{"formula": "V2MgO2F8", "sg": "C2/m", "case": "under biaxial strain of +1% in the (001) plane", "xc": "HSE06+D3", "volume [Å³/atom]": 14}
{"formula": "Al2GaTe3", "sg": "C2/m", "xc": "HSE06+D3", "volume [Å³/atom]": 32}
{"formula": "GaRhRuMn", "sg": "R3m", "xc": "DFT (LDA)", "density of states within about 0.4 eV of the Fermi level [states/eV per atom]": 0.655, "largest spin moment on one atom [μB]": 2.946}
{"formula": "V2C", "sg": "Pnma", "xc": "DFT-PBEsol", "refractive index at 193 nm": 1.605}
{"formula": "SnHgSe2", "sg": "I-42d", "xc": "vdW-DF3-opt2", "volume [Å³/atom]": 34}
{"formula": "Zn6NiIr", "sg": "Pmm2", "xc": "DFT (r2SCAN)", "volume [Å³/atom]": 13}
{"formula": "AgRuF6", "sg": "P-31c", "case": "under 20 GPa pressure", "xc": "B1WC", "largest spin moment on one atom [μB]": 2.055}
{"formula": "TiW2O6", "sg": "P-6m2", "xc": "rVV10", "density of states within about 0.2 eV of the Fermi level [states/eV per atom]": 0.222}
{"formula": "Zn2Si2PSb2As", "sg": "C2", "case": "under biaxial strain of +1.5% in the (001) plane", "xc": "DFT-PBEsol", "volume [Å³/atom]": 24}
{"formula": "In2GaAs3", "sg": "C2/m", "case": "+2% biaxial strain in the (001) plane", "xc": "DFT-PBEsol", "longest distance from Ga to its first shell of neighbours [Å]": 3.274, "strain normal to the (001) plane [%]": -1.110}
{"formula": "Hg6BeTe7", "sg": "R3", "xc": "PET-OMAD-S (machine-learned potential)", "lowest optical phonon at the zone centre (negative if imaginary) [cm⁻¹]": 23.72}
{"formula": "V3Te2Se4", "sg": "Cm", "case": "uniaxial [010] strain of +1%", "xc": "TASK", "density of states within about 0.2 eV of the Fermi level [states/eV per atom]": 0.442}
{"formula": "Zn4Ni2ScY5", "sg": "C2/m", "case": "under biaxial strain of +1% in the (001) plane", "xc": "r²SCAN+rVV10+SOC", "density of states within about 0.4 eV of the Fermi level [states/eV per atom]": 0.643}
{"formula": "AlNiTa6", "sg": "Pm-3", "xc": "PET-OMat-S (machine-learned potential)", "remark": "without LO-TO splitting", "highest zone-center phonon frequency [cm-1]": 302}
{"formula": "CrNb2Ta3C6", "sg": "P3m1", "case": "under uniaxial strain of -4.5% in the [1-100] direction, other dimensions fixed", "xc": "PET-OMat-S (machine-learned potential)", "energy relative to the unstrained cell [meV/atom]": 37.63, "uniaxial stress, positive in tension [GPa]": -26.11}
{"formula": "WTi2P2", "sg": "P4/mbm", "xc": "rev-vdW-DF2", "density of states within about 0.2 eV of the Fermi level [states/eV per atom]": 0.552}